Simulation summary

| crystal | system | theory | remark | result |
|---|---|---|---|---|
| Si-O bond breaking by HF(aq) in SiO2 modeled as a Si(OSiH3)(OH)2-OH cluster | 3 additional explicit water molecules, 1 M etchant, associative mechanism | ωB97M-V/C-PCM//B3LYP-D4 | this method missed its lab check | free energy of the third transition state (Si-O bond breaking) with respect to the isolated reactants at 25 °C 25.7 kJ mol⁻¹; ΔGPC relative to isolated reactants (T = 25 °C) -4.8 kJ mol⁻¹ |
| Si–Si bond breaking by HF attack on Si(SiH3)2(OH)-SiH3 in water (cluster model for Si) | 6 additional explicit water molecules, 1 M etchant, associative mechanism | ωB97M-V/SMD//B3LYP-D4 | this method missed its lab check; in ωB97M-V/SMD it lies below a neighboring minimum, so is no barrier from that side | free energy of the H-transfer transition state TS3 relative to the isolated reactants at 25 °C 81.2 kJ mol⁻¹ |
| the aqueous cleavage of the Si-O bond of Si(OH)F2-OH by HF | 3 further explicit waters, etchant at 1 mol/L, associative path | PBE0-D3(BJ)/SMD//B3LYP-D4 | this method missed its lab check; the vibrations don't confirm a saddle | free energy of the third transition state (Si-O bond breaking) with respect to the isolated reactants at 25 °C 27.3 kJ mol⁻¹ |
| aqueous Si–N cleavage in a silicon nitride cluster model (ring Si(OH)2NH(SiH2NH)3, site Si(OH)2-NH, etching species HF2⁻) | 3 additional explicit water molecules, 1 M etchant, associative mechanism | ωB97M-V/SMD//B3LYP-D4 | this method missed its lab check; in ωB97M-V/SMD it lies below a neighboring minimum, so is no barrier from that side | free energy of the third transition state (Si-N bond breaking) with respect to the isolated reactants at 25 °C 12.9 kJ mol⁻¹ |
| aqueous cleavage of the Ge-H bond of GeH(GeH3)2-H (a cluster model of germanium) by water (helped by ethylenediamine) | 3 additional explicit water molecules, 1 M etchant, associative mechanism | ωB97M-V/SMD//B3LYP-D4 | this method missed its lab check; in ωB97M-V/SMD it lies below a neighboring minimum, so is no barrier from that side | free energy of the H-transfer transition state TS3 relative to the isolated reactants at 25 °C 135.4 kJ mol⁻¹ |
| acid hydrolysis of the Si–O bond in the SiO2 cluster model Si(OH)3-OSi(OH)3 by aqueous H3O⁺ | 4 additional explicit water molecules, 1 M etchant, associative mechanism | ωB97M-V/C-PCM//B3LYP-D4 | this method missed its lab check; in ωB97M-V/SMD it lies below a neighboring minimum, so is no barrier from that side; a structure keeps a stray imaginary mode; probably too high, as the hydronium must stay beside the bond | free energy of the H-transfer transition state TS3 relative to the isolated reactants at 25 °C 72.2 kJ mol⁻¹ |
| aqueous-phase reaction Si(GeH3)2(OH)-SiH3 + F⁻ (Si–Si cleavage, SiGe cluster model) | 3 additional explicit water molecules, 1 M etchant, associative mechanism | PBE0-D3(BJ)/SMD//B3LYP-D4 | this method missed its lab check; in ωB97M-V/SMD it lies below a neighboring minimum, so is no barrier from that side | free energy of the H-transfer transition state TS3 relative to the isolated reactants at 25 °C 55.0 kJ mol⁻¹ |
| the aqueous cleavage of the In-O bond of In(OH)2(H2O)-OIn(OH)2(H2O) (a cluster model of In2O3) by oxalic acid | 3 further explicit waters, etchant at 1 mol/L, a path on which the metal first binds the new group | PBE0-D3(BJ)/SMD//B3LYP-D4 | this method missed its lab check; no saddle was found, so a constrained structure stands in for it; includes the metal's uptake of water; the metal may hold too few waters; forms with a further bridge, which can be much lower, were left out | free energy of the third transition state (In-O bond breaking) with respect to the isolated reactants at 25 °C -81.3 kJ mol⁻¹ |
| aqueous cleavage of the Si-O bond of Si(CH=CH2)(OH)2-OSiH3 (a cluster model of a low-k film or a silane's monolayer) by H3PO4 | 3 additional explicit water molecules, 1 M etchant, associative mechanism | r2SCAN-D4/SMD//B3LYP-D4 | this method missed its lab check; in ωB97M-V/SMD it lies below a neighboring minimum, so is no barrier from that side | free energy of the third transition state (Si-O bond breaking) with respect to the isolated reactants at 25 °C 64.1 kJ mol⁻¹ |
| aqueous cleavage of the B-N bond of B(OH)2-NHBH2 (a cluster model of boron nitride) by water (helped by H3PO4) | 3 additional explicit water molecules, 1 M etchant, associative mechanism | ωB97M-V/SMD//B3LYP-D4 | this method missed its lab check; in ωB97M-V/SMD it lies below a neighboring minimum, so is no barrier from that side | free energy of the third transition state (B-N bond breaking) with respect to the isolated reactants at 25 °C 56.3 kJ mol⁻¹ |
| the aqueous cleavage of the Si-O bond of SiF3-OB(OH)2 (a cluster model of borosilicate glass) by HF | 3 further explicit waters, etchant at 1 mol/L, associative path | LC-ωPBE-D3(BJ)/SMD//B3LYP-D4 | this method missed its lab check; in ωB97M-V/SMD it lies below a neighboring minimum, so is no barrier from that side | free energy of the H-transfer transition state TS3 relative to the isolated reactants at 25 °C 1.1 kJ mol⁻¹ |
| hydrolysis of the Si–N bond in the silicon nitride cluster model Si(NH2)F2-NHSiH3 by water in aqueous solution | associative route in pure H₂O, 3 explicit waters in addition to the reactants | r2SCAN-D4/SMD//B3LYP-D4 | this method missed its lab check; in ωB97M-V/SMD it lies below a neighboring minimum, so is no barrier from that side | Gibbs free energy of TS3 (2 H transfers) relative to the separated reactants at 25 °C 12.7 kJ mol⁻¹ |
| aqueous cleavage of the Si-Si bond of SiH(OH)-SiH2 in the ring SiH(OH)(SiH2)3 (a cluster model of amorphous silicon) by HF | 3 additional explicit water molecules, 1 M etchant, associative mechanism | PBE0-D3(BJ)/SMD//B3LYP-D4 | this method missed its lab check; in ωB97M-V/SMD it lies below a neighboring minimum, so is no barrier from that side | free energy of the H-transfer transition state TS3 relative to the isolated reactants at 25 °C 14.6 kJ mol⁻¹ |
| HF2⁻ attack on a SiH3-SnH3 cluster representing SiGeSn with Si–Sn bond rupture in aqueous medium | 3 additional explicit water molecules, 1 M etchant, associative mechanism | ωB97M-V/C-PCM//B3LYP-D4 | this method missed its lab check; in ωB97M-V/SMD it lies below a neighboring minimum, so is no barrier from that side | ΔG(25 °C) for separated reactants → TS3 (H transfer accompanying Si–F formation) 35.6 kJ mol⁻¹ |
| F⁻-induced Si–Si bond scission in the silicon model cluster SiH2(OH)–SiH3 in water | 3 additional explicit water molecules, 1 M etchant, associative mechanism | ωB97M-V/SMD//B3LYP-D4 | this method missed its lab check; in ωB97M-V/SMD it lies below a neighboring minimum, so is no barrier from that side | free energy of the H-transfer transition state TS3 relative to the isolated reactants at 25 °C 41.7 kJ mol⁻¹ |
| the aqueous cleavage of the Si-N bond of Si(OH)2F-NHSiH3 (a cluster model of silicon nitride) by OH⁻ | 3 further explicit waters, etchant at 1 mol/L, associative path | LC-ωPBE-D3(BJ)/SMD//B3LYP-D4 | this method missed its lab check; in ωB97M-V/SMD it lies below a neighboring minimum, so is no barrier from that side | free energy of the H-transfer transition state TS3 relative to the isolated reactants at 25 °C 12.3 kJ mol⁻¹ |